Calculated properties

## monoclinic NiCu2Au8 in No. 12
r²SCAN results
electrons per atom (filled shells, Ni 3d): 9.0
band centre from the Fermi level (filled shells, Ni 3d): -0.99 eV
electrons per atom (filled shells, Cu 3d): 9.8
band centre from the Fermi level (filled shells, Cu 3d): -2.40 eV
electrons per atom (filled shells, Au 5d): 9.8
band centre from the Fermi level (filled shells, Au 5d): -4.54 eV

## Sc4PdGa in Cm
r²SCAN results
electrons per atom (filled shells, Sc 3d): 1.8
band centre from the Fermi level (filled shells, Sc 3d): -1.28 eV
electrons per atom (filled shells, Pd 4d): 9.2
band centre from the Fermi level (filled shells, Pd 4d): -3.74 eV
electrons per atom (filled shells, Ga 4s): 1.3
band centre from the Fermi level (filled shells, Ga 4s): -6.35 eV

## tetragonal Pt5InSi in No. 123
r²SCAN results
electrons per atom (filled shells, Si 3p): 2.8
band centre from the Fermi level (filled shells, Si 3p): -4.91 eV

## hexagonal Sr5Ga5Si in No. 187
r²SCAN results
electrons per atom (filled shells, Ga 4s): 1.2
band centre from the Fermi level (filled shells, Ga 4s): -6.05 eV
electrons per atom (filled shells, Ga 4p): 2.6
band centre from the Fermi level (filled shells, Ga 4p): -2.50 eV
electrons per atom (filled shells, Si 3p): 4.1
band centre from the Fermi level (filled shells, Si 3p): -1.20 eV